Calculated properties

When SnSi3Ge4 in #115 is calculated with r2SCAN, the mh* (harmonic average over directions) is 0.125 mₑ.